## TiWRu3Co2Ni in I2_12_12_1, #24, pressurized to 2 GPa
PBEsol results
atomic volume: 12.5 Å3/atom

## ZrSn2S6 in P-31m, #162
vdW-DF results
atomic volume: 25.6 Å3/atom